Rb₂HfCl₂I₄ (C2/m, no. 12)
functional: PBEsol
volume: 36.7 Å³/atom

PdCd (Pm3̄m, no. 221), keeping the PdIn lattice
functional: PBEsol
remark: without LO-TO splitting
highest-frequency Γ mode without LO–TO splitting: 157 1/cm

Hf₂N₂Se (P6₃/mmc, no. 194)
functional: r²SCAN
lowest ω_opt(Γ) (< 0 if imaginary): 51.52 1/cm

PtCuAgZn (P4mm, no. 99)
functional: rSCAN
density of states N(E) averaged over approximately E_F ± 0.2 eV: 0.265 states/eV per atom
average Fermi velocity: 9.462 10⁵ m/s

Cu2InGaS4 (I-4), +3.6% shear strain between [001] and [110]
functional: GAM
calculated minimum direct band gap: 0.710 eV

LaZrAs₂ (R3̄m, no. 166)
functional: r²SCAN
E_form: -1.57 eV per atom

Ca₄AuCu (I422, no. 97), ε_biax = -2% in the (001) plane
functional: r²SCAN
lowest ω_opt(Γ) (< 0 if imaginary): -32.16 1/cm

La2Pd2GeAs (P-6m2)
functional: PET-OMAD-S (machine-learned potential)
E_form: -1.13 eV per atom